First-principles data

| compound | symmetry | system | method | result | lab value |
|---|---|---|---|---|---|
| Na₂FeBr₄ | Cmmm, No. 65 | spins up-up-down | GGA-PBEsol | max. atomic spin moment m_s 3.453 Bohr magnetons | - |
| CaGaSn₄ | Immm, No. 71 | - | r²SCAN | density of states N(E) averaged over approximately E_F ± 0.2 eV 0.429 states/eV per atom | - |
| Al₇P₅As₂ | I4̄m2, No. 119 | - | MACE-MPA-0+D3(BJ) (machine-learned potential) | elastic stiffness coefficient c44 59.33 GPa; ν (Hill average) 0.317; empirical Vickers hardness estimate 6.276 GPa; polycrystalline longitudinal elastic wave velocity v_l 7.422 km s⁻¹; S-wave velocity of the polycrystalline material 3.845 km s⁻¹; θ_D^el 465.8 K | - |
| wurtzite CdTe | - | +2.4% shear strain between [11-20] and [1-100] | rSCAN | direction-averaged hole mass m_h (harmonic mean) 0.243 m_0; E(ε) − E(0) 0.827 meV/atom; tangential stress 0.318 GPa | unstrained CdTe (zincblende, F-43m): hole mass = 0.66 m_e |
| CoRhCl₆ | R3̄, No. 148 | - | revTPSS | density of states N(E) averaged over approximately E_F ± 0.2 eV 0.804 states/eV per atom; spin polarization near E_F -28.07 %; max. atomic spin moment m_s 2.524 Bohr magnetons | - |
| PdAg₂Cu₃Sn₆ | P3m1, No. 156 | - | GGA-PBEsol | calculated VBM–CBM gap 0.00 eV | - |
| Ba₂Cd₄InSi₃ | P4̄m2, No. 115 | - | mBEEF | formation enthalpy -0.23 eV per atom | - |
| Mg₂PbZnTe₄ | Pm, No. 6 | +0.5% uniaxial strain along [100] | r²SCAN | optical absorption threshold at 10 per micron 2.246 eV; power reflection coefficient at 589 nm 30.89 %; index of refraction at 589 nm 3.475; imaginary part of the refractive index at 589 nm 0.298; index of refraction at 193 nm 1.516; imaginary part of the refractive index at 193 nm 2.162 | - |